PET-OMAD-S (machine-learned potential) gives Cu₂Te₃Zr [C2/m] a volume of 24.2 Å3/atom.
r²SCAN+SOC gives a neutral Al vacancy (site 1 of 2) in YNi2Al3 [P6/mmm] (36-atom cell) an electronic density of states near the Fermi level (within about 0.4 eV) of 0.472 states/eV per atom.
HSE06 predicts that a 2D form of Se₂W has an electron affinity (EA) of 3.36 eV.
r2SCAN predicts that ordered MgHfPt₂Sb₀.₅As₁.₅ [C2] has a volume of 19.6 Å3/atom.
r²SCAN+rVV10 gives a Va_In⁰ center (next to 3 As and 1 S) in As₃In₅S₃ [Pm] (supercell of 33 atoms) (remark: doubtful: the moment doesn't fit the electron count, so bands are partly filled on this k-mesh) a total magnetic moment per cell of 0.667 Bohr magnetons and a largest on-site spin moment of 0.130 Bohr magnetons.
HISS gives an Ag₂Au₅(100) slab [C2/c] (film thickness 12.8 Å) (remark: doubtful: it includes the strain energy of another functional's geometry) a specific surface energy of 1.08 J/m^2.
r²SCAN+SOC gives Pb substituting for Ta (site 2 of 2) in Ta5Nb3C8 [P4/mmm] (1 in 10) a substitution energy of 8.05 eV.
HSE06 gives a Zn_Sn center (site 2 of 2) in AgSb₅Sn₄ [I4/mmm] (1/20 substitution) (remark: doubtful: the cells may differ in a second way, such as a distortion that only some of them made, so their differences needn't come from the stated change) an electronic density of states near the Fermi level (within about 0.4 eV) of 0.408 states/eV per atom.
r2SCAN gives an orthorhombic GePt(110) slab (film thickness 6.2 Å) a specific surface energy of 1.28 J/m^2.
HSE06 gives A15 AuNb₃ an electronic density of states near the Fermi level (within about 0.4 eV) of 0.921 states/eV per atom.
r2SCAN predicts that the (11-20) surface of Ba6IrPt [R-3] (7.6 Å film) has a mean nearest-neighbour (NN) spacing of 2.924 Å, a film thickness t from the outermost nuclear positions of 6.340 Å and a minimum interatomic distance of 2.755 Å.
PBEsol predicts that CaPd2Zn2 [I4/mmm] has a volume of 18.1 Å3/atom.
HSE06 gives a cubic BiRb₃(110) slab (film thickness 12.6 Å) a computed E_g of 0.33 eV.
HISS predicts that a F₆ReZn(11-20) slab [R-3] (film thickness 12.9 Å) has a total magnetic moment per atom of 0.38 μB/atom.
r²SCAN+SOC gives an ordered Ta₂W₀.₅Mo₂.₅(110) slab [P4/mmm] (film thickness 9.0 Å) (remark: doubtful) an electronic density of states near the Fermi level (within about 0.2 eV) of 0.678 states/eV per atom.
r²SCAN+rVV10 gives a Rb_Cs center in Br₆Cs₂FeNa [I4/mmm] (1/6 substitution) (remark: not the ground state) a substitution energy of 0.31 eV.
HSE06 predicts that a Va_As⁰ center (site 1 of 3) in ordered InAs₀.₈₇₅Sb₀.₁₂₅ [P-4m2] (supercell of 32 atoms) has a computed widest band gap in the vicinity of the Fermi level of 0.672 eV and a computed gap between the highest occupied and lowest unoccupied levels of 0.000 eV.
r2SCAN predicts that a BaNbO₆Rh(11-20) slab [P312] (film thickness 10.5 Å) has a mean nearest-neighbour (NN) spacing of 1.952 Å, a film thickness t from the outermost nuclear positions of 10.39 Å and a minimum interatomic distance of 1.700 Å.
SevenNet-0 (machine-learned potential) predicts that ordered Al₀.₅In₀.₂₅Ga₀.₂₅P₀.₇₅Sb₀.₂₅ [Amm2] has a polycrystalline longitudinal elastic wave velocity v_l of 4.979 km/s, a polycrystalline shear wave velocity of 2.535 km/s and a θ_D from elastic constants of 293.0 K.
PBEsol predicts that B substituting for N (site 1 of 2) in Y5ZrN6 [C2/m] (1 in 18) has a substitution energy of 4.78 eV.
HSE12 gives AlAsO₄ [Cmmm] a computed E_g^dir of 4.150 eV and a harmonic mean of the directional hole effective masses of 1.244 m_e.
AM05 predicts that Rb replacing K (site 1 of 2) in TlScK<sub>2</sub>Cl<sub>6</sub> [R3] (1 out of 8) (remark: doubtful: it includes the strain energy of another functional's geometry) has a substitution energy of -0.09 eV.
LDA gives an Au_Pt center (site 1 of 2) in TiAl3-type Pt₃V (1/24 substitution) (remark: doubtful: it includes the strain energy of another functional's geometry) a substitution energy of 0.61 eV.
r2SCAN predicts that a Va_Ge⁰ center (site 3 of 7) in Ge₁₃Sn [Imm2] (Sn-rich limit, 28-atom supercell) (remark: doubtful: a label or description may not fit the structure that was computed) has a formation energy E_f of 2.13 eV.
HSEsol gives the (010) surface of BaVS3 [Cmc21] (17.1 Å film) a total magnetic moment per atom of 0.16 μB/atom.
PBEsol predicts that Ga₂Te₄Zn [I-42m] has a formation energy of -0.32 eV atom⁻¹.
HSEsol+SOC predicts that a CuHfInPt(110) slab [F-43m] (film thickness 4.6 Å) (remark: doubtful: it includes the strain energy of another functional's geometry) has a specific surface energy of 1.74 J/m^2.
r²SCAN+SOC predicts that a La_Sr center in MgPt₂SrZn [I-4m2] (1/5 substitution) (remark: doubtful: it includes the strain energy of another functional's geometry) has a substitution energy of -0.75 eV.
r²SCAN+D3(BJ) predicts that a sheet of YBr3 [R-3] (2 layers) has a harmonic mean of the directional hole effective masses of 3.929 m_e.
PET-OMat-S (machine-learned potential) predicts that an Au_Pd center in PPdRu [F-43m] (1/8 substitution) has a substitution energy of 1.42 eV.
PBEsol gives Li₅Sc₃ [Cmmm] a density ρ of 1.702 g/cc, a mean nearest-neighbour (NN) spacing of 2.929 Å, a lattice constant a of 6.878 Å, a lattice constant b of 9.879 Å, a cell length c of 4.869 Å and a mean interatomic distance between lithium and its 8 nearest neighbouring atoms of 2.983 Å.
optB88-vdW predicts that MoReSe₆Ta [Cm] has a computed E_g of 0.56 eV.